1. indium vanadium oxide (In<sub>2</sub>VO<sub>5</sub>) (space group Cmcm), (001) surface plane, 5.1 Å slab: r²SCAN total magnetic moment per atom 0.10 μ_B/atom
2. Nb5CrMn4 (space group P4/mmm), (101) surface, 11.9 Å film: r2SCAN+rVV10 total magnetic moment per atom 0.50 μ_B/atom
3. manganese iron germanide (Mn<sub>6</sub>Fe<sub>5</sub>Ge) (space group Cmmm): r²SCAN total magnetic moment per atom 1.68 μ_B/atom
4. (100) Li<sub>2</sub>MnTeO<sub>6</sub> surface (space group C2), 4.7 Å slab: HISS total magnetic moment per atom 0.30 μ_B/atom
5. (101) intermetallic Rh<sub>5</sub>Ni<sub>4</sub> surface (space group I4/mmm), 13.2 Å slab: HISS total magnetic moment per atom 1.13 μ_B/atom
6. intermetallic TiAuZn<sub>2</sub>, (110) film, ~9 Å thick, outermost Zn replaced by Ag: HSEsol total magnetic moment per atom 0.13 μ_B/atom
7. Mn<sub>2</sub>CuAs<sub>2</sub>O<sub>8</sub> (space group P-1): optB88-vdW total magnetic moment per atom 0.69 μ_B/atom
8. Hf<sub>4</sub>Ir<sub>4</sub>Co<sub>4</sub>Zn<sub>3</sub>In (space group P-43m): PBEsol total magnetic moment per atom 0.08 μ_B/atom
9. (110) intermetallic Mn<sub>4</sub>Fe<sub>2</sub>PtNi<sub>3</sub> surface (space group P4mm), 8.1 Å slab: PBEsol (remark: doubtful: the cells may be in different spin or electronic states, so their differences needn't come from the stated change) total magnetic moment per atom 1.30 μ_B/atom
10. BaMnRuP2 (space group I-4m2), (100) surface, 7.8 Å film: WC total magnetic moment per atom 0.51 μ_B/atom
11. intermetallic Ti<sub>3</sub>In (space group Fm-3m): r2SCAN-L total magnetic moment per atom 0.56 μ_B/atom
12. intermetallic TiNbAu<sub>8</sub> (space group P4/m): PBEsol total magnetic moment per atom 0.05 μ_B/atom
13. (0001) intermetallic CrIr<sub>3</sub> surface (space group P6<sub>3</sub>/mmc), 4.3 Å slab: PBEsol total magnetic moment per atom 0.00 μ_B/atom
14. AuCu3-type UPb<sub>3</sub>: r²SCAN (remark: not the ground state) total magnetic moment per atom 0.71 μ_B/atom
15. B2 UAs: PBEsol total magnetic moment per atom 1.32 μ_B/atom
16. iron cobalt silicide (Fe<sub>8</sub>Co<sub>2</sub>Si) (space group C2/m), (100) surface plane, 13.7 Å slab: r2SCAN+rVV10 total magnetic moment per atom 2.27 μ_B/atom